formula & symmetry & system & theory & remark & effective phonon frequency ħΩ for charge state +1 in the +1/0 configuration coordinate diagram [meV] & reorganization energy in charge state 0, from the optimized geometry of charge state +1 [eV] & Huang–Rhys factor S for relaxation in charge state 0 from the geometry of charge state +1 & effective phonon frequency ħΩ for charge state 0 in the +1/0 configuration coordinate diagram [meV] & emission bandwidth at 0 K for electron capture by a center of charge +1 [eV] \\
\hline
HZO & Pc, monoclinic & point defect Al_Hf, spin state with total moment 2 μB for defect charge +1 and 1 μB for defect charge 0 & DD-r²SCAN & the same atoms are lower as another defect; such values missed their lab check & 26 & 1.61 & 45 & 32 & 0.51 \\